DFT results

a (101)-oriented BeMgSiO4 surface (Pnma) was studied in DFT (r2SCAN), where its surface energy equals 1.15 J/m².
a (100)-oriented Cu2Co2Hf3Sb4 surface (P-4m2) (NSP calculation) was studied in DFT (r2SCAN) (remark: may be polar), where its surface energy equals 1.50 J/m².
Within r2SCAN+rVV10, a (010)-oriented Mg3H4O surface (Cmcm) is found to have a surface energy of 0.63 J/m².
a (10-10)-oriented Re2C surface (P6_3/mmc) was studied in r2SCAN+rVV10, where its surface energy equals 3.16 J/m².